Calculated properties

Crystal & Space group & Case & Theory & Remark & Energy of formation [eV] \\
\hline
MgZn2O3 & P3m1 & neutral O vacancy (site 1 of 6), 36-atom cell, from the pure elements & SevenNet-0 (machine-learned potential) & - & 6.10 \\
SnTiS₂Te₂ & P3m1 & neutral v_Te (next to 3 Ti), 24-atom cell, from the pure elements & PBE & doubtful: it includes the strain energy of another functional's geometry & 1.74 \\
Mo₄S₅Se₃ & P3m1 & neutral v_S (site 4 of 5), 36-atom cell, from the pure elements & LDA & doubtful: it includes the strain energy of another functional's geometry & 3.72 \\
Ta₄N₅ & I4/m & neutral Nᵢ, 36-atom cell, Ta-rich & LDA & doubtful: it includes the strain energy of another functional's geometry & 4.35 \\
Na2CuTiS4 & P-6m2 & neutral Cu vacancy, 32-atom cell, from the pure elements & vdW-DF-cx & doubtful: it includes the strain energy of another functional's geometry & 0.63 \\
WSiC₂ & P6₃mc & neutral v_W, 32-atom cell, from the pure elements & MS2 & doubtful: it includes the strain energy of another functional's geometry & 2.10 \\
CsRbSnCl6 & F-43m & neutral Rb vacancy, 36-atom cell, from the pure elements & PET-OMat-S (machine-learned potential) & - & 4.65 \\
Mo₂S₃Te & P3m1 & neutral S_Mo (next to 3 S and 3 Te), 24-atom cell, from the pure elements & PBEsol & doubtful: it includes the strain energy of another functional's geometry & 4.07 \\
BeCd3S2Se2 & P3m1 & neutral Cd vacancy (next to 4 Se), 32-atom cell, from the pure elements & r2SCAN & - & 3.37 \\
2H graphite (C) & - & neutral v_C (site 1 of 2), 48-atom cell, from the pure elements & r2SCAN+rVV10 & doubtful: it includes the strain energy of another functional's geometry & 8.40 \\
ζ-Nb₄C₃ & - & neutral v_Nb (3-fold site), 28-atom cell, Nb-rich & PBEsol & - & 4.29 \\
SeS & C2 & neutral Se_S (site 2 of 2), 24-atom cell, S-rich & TPSS & doubtful: it includes the strain energy of another functional's geometry & -0.33 \\
Sc2GaAlO6 & R3 & neutral Al vacancy, 40-atom cell, from the pure elements & r2SCAN+rVV10 & - & 12.93 \\
CdHgSeTe & R3m & neutral v_Te, 28-atom cell, from the pure elements & PBE & - & 1.43 \\
TiZrC₂ & P4/mmm & neutral v_C (next to 4 Ti and 2 Zr), 32-atom cell, from the pure elements & r2SCAN & doubtful: it includes the strain energy of another functional's geometry & 0.81 \\
GaInS₂ & P6̄m2 & neutral Hᵢ, 32-atom cell, from the pure elements & MACE-MPA-0+D3(BJ) (machine-learned potential) & - & 0.40 \\
Al4PAsSb2 & P1 & neutral Sb vacancy (site 2 of 2), 32-atom cell, from the pure elements & PBEsol & - & 2.34 \\
Cu₂NF & P4̄m2 & neutral v_N, 32-atom cell, from the pure elements & LDA & doubtful: it includes the strain energy of another functional's geometry & -0.41 \\
Al₁₁La₃ & C2/m & neutral v_Al (10-fold site), 28-atom cell, Al-rich & rev-vdW-DF2 & doubtful: it includes the strain energy of another functional's geometry & 0.91 \\
Ba2PbTiO6 & Cm & neutral Ba vacancy, 30-atom cell, from the pure elements & PBE & - & 8.39 \\
Ti₄Si₃Ge & Fmmm & neutral Ge_Ti (site 2 of 2), 32-atom cell, from the pure elements & MACE-MPA-0 (machine-learned potential) & - & 1.58 \\
BiY₂O₂ & I4/mmm & neutral v_O, 25-atom cell, from the pure elements & r2SCAN & - & 6.57 \\
NbWMoSi6 & I4mm & neutral Si vacancy (next to 4 Mo, 5 Si and 1 W), 36-atom cell, from the pure elements & PBE & - & 2.97 \\
CrMoC₂ & P3̄m1 & neutral v_Mo, 36-atom cell, from the pure elements & PBEsol & - & 5.43 \\
Cd₃SSeTe & P3m1 & neutral Cdᵢ, 36-atom cell, from the pure elements & rSCAN & doubtful: it includes the strain energy of another functional's geometry & 1.46 \\
TaCu₂LaBa₂O₈ & P4/mmm & neutral v_Cu, 28-atom cell, from the pure elements & PBEsol & - & 1.58 \\
MoWS₃Te & P3m1 & neutral Te_Mo, 24-atom cell, from the pure elements & optB88-vdW & - & 4.96 \\
Ge3Si3N8 & P-6 & neutral Si-on-Ge antisite, 28-atom cell, from the pure elements & MACE-MPA-0 (machine-learned potential) & - & -2.40 \\
Li₂ClBr & P4/mmm & neutral Liᵢ, 32-atom cell, from the pure elements & PBE+D3(BJ) & doubtful: it includes the strain energy of another functional's geometry & 1.83 \\
Hg2Zn3S4Se & Cm & neutral Se-on-S antisite (next to 1 Hg and 3 Zn), 30-atom cell, from the pure elements & PET-MAD-S 1.6 (machine-learned potential) & - & 0.10 \\
WMoSe2Te2 & P3m1 & neutral Se-on-Te antisite (next to 3 Mo), 24-atom cell, from the pure elements & PET-OMAD-S (machine-learned potential) & doubtful: it includes the strain energy of another functional's geometry & -0.71 \\
Ru₄Ge₃Si & R3 & neutral v_Ru (next to 6 Ge, 6 Ru and 1 Si), 32-atom cell, from the pure elements & PBEsol & - & 0.83 \\